CH3CH2OH* → CH3CH2O* + H* step on Mo(110) with a PhCH3 precoverage of 1.1 nm⁻², 1.75 nm² surface supercell by harmonic transition-state theory on optB88-vdW//rev-vdW-DF2 (remark: the same calculation in rev-vdW-DF2 missed its lab check on clean surfaces' barriers; any barrier to entering the layer is left out) -> common logarithm of the reaction probability per surface collision from the gas phase at 300 °C, layer blocking not included 0.0